Calculated properties

Compound; Space group; Case; Theory; Volume [Å³ per atom]
GaHfNiPd; #216; -; LDA; 14.4
Hf₂Sn; #139; -; r2SCAN; 21.6
Ta3W5; Pmm2; -; HSE06; 16.8
ordered Sr₀.₅Ca₀.₅O; #123; -; PET-OMAD-S (machine-learned potential); 15.3
Cd₄HgSeTe₄; #82; -; r2SCAN; 33.9
Al₂BrClS₂; #8; -; HSE06+D3; 26.6
GaOTi; #129; -; PBEsol; 13.6
RhIn2; Cmc21; -3% uniaxial strain along [001]; r2SCAN; 22.0
AlO₈V₂Y; #82; -; AM05; 10.5
HfPtSSe₃; #156; -; rVV10; 23.6
TaWMo4; Cmmm; -2% biaxial strain in the (010) plane; HSE06; 15.4
HfS₆Sn₂; #148; at 2 GPa; r²SCAN+D3(BJ)-ATM; 21.9